Computed values

In0.125Al0.875As0.75P0.25/AlAs heterostructure (substrate: GaAs(110)) / HSE06 + spin-orbit coupling / conduction band offset ΔEc (positive if lower in In0.125Al0.875As0.75P0.25): 0.0213 eV / valence band offset ΔEv (positive if lower in AlAs): 0.00931 eV / calculated bandgap of In0.125Al0.875As0.75P0.25: 1.94 eV / calculated bandgap of AlAs: 1.97 eV
CaTiO3/KTaO3 heterostructure (substrate: SrTiO3(001)) / a dielectric-dependent hybrid + spin-orbit coupling (remark: this method failed a lab check: barrier for electrons) / conduction band offset ΔEc (positive if lower in CaTiO3): -0.227 eV
InGaAs (In fraction 0.125)/AlGaAs (Al fraction 0.875) heterostructure (substrate: GaAs(001)) / HSE06 + spin-orbit coupling / conduction band offset ΔEc (positive if lower in In0.125Ga0.875As): 0.314 eV / valence band offset ΔEv (positive if lower in Al0.875Ga0.125As): 0.562 eV / calculated bandgap of In0.125Ga0.875As: 1.09 eV / calculated bandgap of Al0.875Ga0.125As: 1.96 eV
β-(Al0.25Ga0.75)2O3/β-AlGaO3 heterostructure (substrate: β-AlGaO3(010)) / a dielectric-dependent hybrid + spin-orbit coupling / conduction band offset ΔEc (positive if lower in β-(Al0.25Ga0.75)2O3): 0.645 eV / calculated bandgap of β-(Al0.25Ga0.75)2O3: 5.67 eV / calculated bandgap of β-AlGaO3: 6.41 eV
GaAsSb (Sb fraction 0.25)/In0.125Al0.625Ga0.25As heterostructure (substrate: GaAs(001)) / HSE06 + spin-orbit coupling / conduction band offset ΔEc (positive if lower in GaAs0.75Sb0.25): 0.233 eV / valence band offset ΔEv (positive if lower in In0.125Al0.625Ga0.25As): 0.679 eV / calculated bandgap of GaAs0.75Sb0.25: 0.941 eV / calculated bandgap of In0.125Al0.625Ga0.25As: 1.85 eV
InAsSb (Sb fraction 0.8125)/InSb heterostructure (substrate: InP0.125Sb0.875(001)) / HSE06 + spin-orbit coupling (remark: a layer has next to no gap) / conduction band offset ΔEc (positive if lower in InAs0.1875Sb0.8125): 0.236 eV / valence band offset ΔEv (positive if lower in InSb): -0.114 eV / calculated bandgap of InAs0.1875Sb0.8125: -0.0218 eV / calculated bandgap of InSb: 0.100 eV
GaAs/Al0.3125Ga0.6875As0.875Sb0.125 heterostructure (substrate: GaAs(001)) / HSE06 + spin-orbit coupling / conduction band offset ΔEc (positive if lower in GaAs): 0.228 eV / valence band offset ΔEv (positive if lower in Al0.3125Ga0.6875As0.875Sb0.125): -0.0539 eV / calculated bandgap of GaAs: 1.30 eV / calculated bandgap of Al0.3125Ga0.6875As0.875Sb0.125: 1.48 eV
SiGe (Ge fraction 0.65625)/Si heterostructure (substrate: Si0.34375Ge0.65625(001)) / HSE06 + spin-orbit coupling / conduction band offset ΔEc (positive if lower in Si0.34375Ge0.65625): -0.595 eV / valence band offset ΔEv (positive if lower in Si): 0.348 eV / calculated bandgap of Si0.34375Ge0.65625: 0.937 eV / calculated bandgap of Si: 0.690 eV
In0.3125Ga0.6875P0.25Sb0.75/InP on InP(001) / HSE06 + spin-orbit coupling / conduction band offset ΔEc (positive if lower in In0.3125Ga0.6875P0.25Sb0.75): -0.295 eV / valence band offset ΔEv (positive if lower in InP): 1.10 eV / calculated bandgap of In0.3125Ga0.6875P0.25Sb0.75: 0.581 eV / calculated bandgap of InP: 1.38 eV
InAs0.6875P0.3125/In0.8125Ga0.1875As on InAs0.6875P0.3125(001) / HSE06 + spin-orbit coupling / conduction band offset ΔEc (positive if lower in InAs0.6875P0.3125): -0.115 eV / valence band offset ΔEv (positive if lower in In0.8125Ga0.1875As): -0.121 eV / calculated bandgap of InAs0.6875P0.3125: 0.605 eV / calculated bandgap of In0.8125Ga0.1875As: 0.369 eV
ZnS/ZnSTe (Te fraction 0.25) heterostructure (substrate: ZnS0.6875Se0.3125(001)) / HSE06 + spin-orbit coupling / conduction band offset ΔEc (positive if lower in ZnS): -0.0537 eV / valence band offset ΔEv (positive if lower in ZnS0.75Te0.25): -0.924 eV / calculated bandgap of ZnS: 3.26 eV / calculated bandgap of ZnS0.75Te0.25: 2.28 eV
GaAs/InGaP (In fraction 0.625) heterostructure (substrate: GaAs(001)) / HSE06 + spin-orbit coupling / conduction band offset ΔEc (positive if lower in GaAs): 0.0405 eV / valence band offset ΔEv (positive if lower in In0.625Ga0.375P): 0.400 eV / calculated bandgap of GaAs: 1.30 eV / calculated bandgap of In0.625Ga0.375P: 1.75 eV
β-Al0.5Ga1.5O3/β-Al0.25In0.25Ga1.5O3 on β-Ga2O3(−201) / a dielectric-dependent hybrid + spin-orbit coupling / conduction band offset ΔEc (positive if lower in β-Al0.5Ga1.5O3): -0.257 eV / calculated bandgap of β-Al0.5Ga1.5O3: 5.41 eV / calculated bandgap of β-Al0.25In0.25Ga1.5O3: 5.05 eV
In0.9375Al0.0625As0.125P0.875/AlAsSb (Sb fraction 0.5) heterostructure (substrate: AlAs0.5Sb0.5(001)) / HSE06 + spin-orbit coupling / conduction band offset ΔEc (positive if lower in In0.9375Al0.0625As0.125P0.875): 0.594 eV / valence band offset ΔEv (positive if lower in AlAs0.5Sb0.5): -0.344 eV / calculated bandgap of In0.9375Al0.0625As0.125P0.875: 1.32 eV / calculated bandgap of AlAs0.5Sb0.5: 1.57 eV
GaAsSb (Sb fraction 0.875)/GaAsSb (Sb fraction 0.125) heterostructure (substrate: GaAs0.5Sb0.5(001)) / HSE06 + spin-orbit coupling / conduction band offset ΔEc (positive if lower in GaAs0.125Sb0.875): -0.565 eV / valence band offset ΔEv (positive if lower in GaAs0.875Sb0.125): 0.486 eV / calculated bandgap of GaAs0.125Sb0.875: 0.662 eV / calculated bandgap of GaAs0.875Sb0.125: 0.584 eV
β-(Al0.375Ga0.625)2O3/β-(Al0.125Ga0.875)2O3 heterostructure (substrate: β-Ga2O3(001)) / a dielectric-dependent hybrid + spin-orbit coupling / conduction band offset ΔEc (positive if lower in β-(Al0.375Ga0.625)2O3): -0.438 eV / calculated bandgap of β-(Al0.375Ga0.625)2O3: 5.71 eV / calculated bandgap of β-(Al0.125Ga0.875)2O3: 5.23 eV
MgZnO (Mg fraction 0.125)/Mg0.25Cd0.125Zn0.625O heterostructure (substrate: GaN(10−10)) / HSE06 + spin-orbit coupling / conduction band offset ΔEc (positive if lower in Mg0.125Zn0.875O): -0.147 eV / calculated bandgap of Mg0.125Zn0.875O: 2.74 eV / calculated bandgap of Mg0.25Cd0.125Zn0.625O: 2.71 eV
AlAsSb (Sb fraction 0.5625)/AlSb heterostructure (substrate: InAs(001)) / HSE06 + spin-orbit coupling / conduction band offset ΔEc (positive if lower in AlAs0.4375Sb0.5625): 0.283 eV / valence band offset ΔEv (positive if lower in AlSb): -0.200 eV / calculated bandgap of AlAs0.4375Sb0.5625: 1.34 eV / calculated bandgap of AlSb: 1.42 eV
β-AlGaO3/β-Al0.75In0.25GaO3 heterostructure (substrate: β-Ga2O3(010)) / a dielectric-dependent hybrid + spin-orbit coupling / conduction band offset ΔEc (positive if lower in β-AlGaO3): -0.549 eV / calculated bandgap of β-AlGaO3: 6.12 eV / calculated bandgap of β-Al0.75In0.25GaO3: 5.54 eV
Hg0.25Mg0.75S0.875Te0.125/GaPSb (Sb fraction 0.625) heterostructure (substrate: InP(110)) / HSE06 + spin-orbit coupling (remark: this method failed a lab check: barrier for electrons) / conduction band offset ΔEc (positive if lower in Hg0.25Mg0.75S0.875Te0.125): 0.280 eV
In0.375Ga0.625P/AlAs on In0.0625Ga0.9375P(001) / HSE06 + spin-orbit coupling / conduction band offset ΔEc (positive if lower in In0.375Ga0.625P): -0.375 eV / valence band offset ΔEv (positive if lower in AlAs): 0.0468 eV / calculated bandgap of In0.375Ga0.625P: 1.99 eV / calculated bandgap of AlAs: 1.67 eV
In0.6875Ga0.3125As0.875Sb0.125/GaSb heterostructure (substrate: GaSb(001)) / HSE06 + spin-orbit coupling / conduction band offset ΔEc (positive if lower in In0.6875Ga0.3125As0.875Sb0.125): 0.834 eV / valence band offset ΔEv (positive if lower in GaSb): -0.369 eV / calculated bandgap of In0.6875Ga0.3125As0.875Sb0.125: 0.124 eV / calculated bandgap of GaSb: 0.589 eV
In0.1875Al0.125Ga0.6875As0.625P0.375/GaAsP (P fraction 0.6875) heterostructure (substrate: GaAs(001)) / HSE06 + spin-orbit coupling / conduction band offset ΔEc (positive if lower in In0.1875Al0.125Ga0.6875As0.625P0.375): 0.0450 eV / valence band offset ΔEv (positive if lower in GaAs0.3125P0.6875): -0.0330 eV / calculated bandgap of In0.1875Al0.125Ga0.6875As0.625P0.375: 1.64 eV / calculated bandgap of GaAs0.3125P0.6875: 1.66 eV
Si0.5Ge0.5/Si0.625Ge0.375 on Si0.25Ge0.75(001) / HSE06 + spin-orbit coupling / conduction band offset ΔEc (positive if lower in Si0.5Ge0.5): -0.123 eV / valence band offset ΔEv (positive if lower in Si0.625Ge0.375): 0.0625 eV / calculated bandgap of Si0.5Ge0.5: 0.826 eV / calculated bandgap of Si0.625Ge0.375: 0.765 eV